DFT results

formula; symmetry; system; method; remark; result
MgMnBi2S4Cl2; C2/m; neutral S vacancy (4-fold site), 30-atom cell; PBEsol+DMFT; not the ground state; "largest long-lived d-shell local moment in the paramagnetic state 4.801 μ_B; instantaneous d-shell moment (maximum over sites) 4.822 μ_B"
TiIrPdCu; F-43m; (110) surface, 4.3 Å film; HSE12s; doubtful: it includes the strain energy of another functional's geometry; γ_surf 2.0 J/m²